Computed values

| crystal | symmetry | functional | remark | energy of mixing from CrRu3Al2 and MoRu3Al2 in the Cmmm structure [meV/atom] |
|---|---|---|---|---|
| Al4Ru6MoCr | Amm2 | r2SCAN+rVV10 | doubtful: it includes the strain energy of another functional's geometry | -22.49 |